Calculated properties

HSE run on ZrGe2O6 (space group C2/c) finished: electronic permittivity = 3.09, refractive index = 1.76, birefringence = 0.057, reflectance below the gap = 0.075, electronic polarisability = 12.5 Å³ per formula unit
HSE run on TbMn2O5 (space group Pbam) finished: electronic permittivity = 5.31, refractive index = 2.30, birefringence = 0.306, reflectance below the gap = 0.156, electronic polarisability = 12.4 Å³ per formula unit
r²SCAN and r²SCAN+rVV10 run on Ge2SeS (space group R3m) finished: electronic permittivity = 8.35, ionic permittivity = 3.10, refractive index = 2.89, birefringence = 0.372, reflectance below the gap = 0.236, electronic polarisability = 16.9 Å³ per formula unit
r²SCAN run on NdZnSbO (space group P4/nmm) finished: electronic permittivity = 10.4, ionic permittivity = 13.4, refractive index = 3.22, birefringence = 0.497, reflectance below the gap = 0.276, electronic polarisability = 15.0 Å³ per formula unit
HSE run on AgP3Se6 (space group C2) finished: electronic permittivity = 9.20, refractive index = 3.03, birefringence = 0.893, reflectance below the gap = 0.254, electronic polarisability = 41.8 Å³ per formula unit
r²SCAN and r²SCAN+rVV10 run on AgTeS (space group P1) finished: electronic permittivity = 16.4, ionic permittivity = 31.6, refractive index = 4.05, birefringence = 1.269, reflectance below the gap = 0.365, electronic polarisability = 14.5 Å³ per formula unit
r²SCAN and r²SCAN+rVV10 run on Cs2Sn(NH2)6 (space group P-3) finished: electronic permittivity = 3.08, ionic permittivity = 3.21, refractive index = 1.75, birefringence = 0.057, reflectance below the gap = 0.075, electronic polarisability = 22.2 Å³ per formula unit
HSE run on MnAl2Sb2(PO4)6 (space group R-3) finished: electronic permittivity = 2.69, refractive index = 1.64, birefringence = 0.019, reflectance below the gap = 0.059, electronic polarisability = 36.5 Å³ per formula unit
PBEsol+U run on BaYCuFeO5 (space group P4mm) finished: electronic permittivity = 6.57, ionic permittivity = 14.4, refractive index = 2.56, birefringence = 0.396, reflectance below the gap = 0.192, electronic polarisability = 17.7 Å³ per formula unit
r²SCAN and r²SCAN+rVV10 run on CdZnTe2 (space group Cm) finished: electronic permittivity = 7.52, ionic permittivity = 2.71, refractive index = 2.74, birefringence = 0.030, reflectance below the gap = 0.217, electronic polarisability = 20.4 Å³ per formula unit
r²SCAN run on mercury pyroantimonate (space group Fd-3m) finished: electronic permittivity = 5.01, ionic permittivity = 9.02, refractive index = 2.24, birefringence = 0.000, reflectance below the gap = 0.146, electronic polarisability = 19.2 Å³ per formula unit
HSE run on CuGa(SO4)2 (space group C2/m) finished: electronic permittivity = 2.65, refractive index = 1.63, birefringence = 0.051, reflectance below the gap = 0.057, electronic polarisability = 12.8 Å³ per formula unit
HSE run on PrBi2O4I (space group P4/mmm) finished: electronic permittivity = 5.76, refractive index = 2.40, birefringence = 0.219, reflectance below the gap = 0.169, electronic polarisability = 22.8 Å³ per formula unit
HSE run on Ba4La2Cu6O13 (space group Fmmm) finished: electronic permittivity = 4.85, refractive index = 2.20, birefringence = 0.204, reflectance below the gap = 0.141, electronic polarisability = 49.0 Å³ per formula unit
r²SCAN and r²SCAN+rVV10 run on Bi4SeS5 (space group C2/m) finished: electronic permittivity = 15.3, refractive index = 3.91, birefringence = 0.799, reflectance below the gap = 0.351, electronic polarisability = 55.4 Å³ per formula unit, highest polar longitudinal frequency = 287 cm-1
r²SCAN and HSE06 run on Y5Nb2O12 (space group C2/m) finished: electronic permittivity = 4.74, ionic permittivity = 12.6, refractive index = 2.18, birefringence = 0.571, reflectance below the gap = 0.137, electronic polarisability = 33.8 Å³ per formula unit
HSE run on lutetium orthoniobate (space group C2/m) finished: electronic permittivity = 3.78, refractive index = 1.94, birefringence = 0.125, reflectance below the gap = 0.103, electronic polarisability = 10.2 Å³ per formula unit
HSE run on elpasolite K2NaCuF6 finished: electronic permittivity = 2.26, refractive index = 1.50, birefringence = 0.000, reflectance below the gap = 0.041, electronic polarisability = 9.71 Å³ per formula unit
HSE run on Ag2CuAuF6 (space group P-1) finished: electronic permittivity = 3.37, refractive index = 1.83, birefringence = 0.135, reflectance below the gap = 0.087, electronic polarisability = 14.3 Å³ per formula unit
r²SCAN and HSE06 run on KGd(CO3)2 (space group C2/c) finished: electronic permittivity = 2.63, ionic permittivity = 5.17, refractive index = 1.62, birefringence = 0.124, reflectance below the gap = 0.056, electronic polarisability = 11.2 Å³ per formula unit
HSE run on rubidium polyphosphate (space group Pnma) finished: electronic permittivity = 2.18, refractive index = 1.48, birefringence = 0.018, reflectance below the gap = 0.037, electronic polarisability = 5.96 Å³ per formula unit
HSE run on Ag2GaAlS4 (space group I-4) finished: electronic permittivity = 5.35, refractive index = 2.31, birefringence = 0.062, reflectance below the gap = 0.157, electronic polarisability = 24.1 Å³ per formula unit
r²SCAN and r²SCAN+rVV10 run on strontium hydrogen selenite (space group P-1) finished: electronic permittivity = 2.95, ionic permittivity = 3.84, refractive index = 1.72, birefringence = 0.128, reflectance below the gap = 0.070, electronic polarisability = 13.9 Å³ per formula unit
HSE run on AgScSe2 (space group P212121) finished: electronic permittivity = 8.49, refractive index = 2.91, birefringence = 0.109, reflectance below the gap = 0.239, electronic polarisability = 15.2 Å³ per formula unit
r²SCAN+U and HSE06 run on CsV3[BP2O8(OH)2]2·2H2O (space group C2/m) finished: electronic permittivity = 2.78, ionic permittivity = 4.45, refractive index = 1.67, birefringence = 0.023, reflectance below the gap = 0.063, electronic polarisability = 37.2 Å³ per formula unit
HSE run on Mg3ZnO4 (space group Pm-3m) finished: electronic permittivity = 3.33, refractive index = 1.83, birefringence = 0.000, reflectance below the gap = 0.085, electronic polarisability = 7.86 Å³ per formula unit
HSE run on Mg3PN (space group R-3c) finished: electronic permittivity = 7.57, refractive index = 2.75, birefringence = 0.023, reflectance below the gap = 0.218, electronic polarisability = 11.8 Å³ per formula unit
HSE run on pyrite-type ruthenium(IV) sulfide (space group Pa-3) finished: electronic permittivity = 11.8, refractive index = 3.43, birefringence = 0.000, reflectance below the gap = 0.301, electronic polarisability = 8.34 Å³ per formula unit
HSE run on Ca3RuO6 (space group P21/c) finished: electronic permittivity = 5.77, refractive index = 2.40, birefringence = 0.230, reflectance below the gap = 0.170, electronic polarisability = 18.5 Å³ per formula unit
r²SCAN run on wurtzite-derived Mg2PN3 finished: electronic permittivity = 3.97, ionic permittivity = 5.31, refractive index = 1.99, birefringence = 0.028, reflectance below the gap = 0.110, electronic polarisability = 7.69 Å³ per formula unit
r²SCAN and r²SCAN+rVV10 run on HgCdTe2 (space group P-4m2) finished: electronic permittivity = 10.7, ionic permittivity = 6.13, refractive index = 3.28, birefringence = 0.037, reflectance below the gap = 0.283, electronic polarisability = 25.3 Å³ per formula unit
HSE run on InGeWO6 (space group P42nm) finished: electronic permittivity = 4.81, refractive index = 2.19, birefringence = 0.152, reflectance below the gap = 0.140, electronic polarisability = 13.3 Å³ per formula unit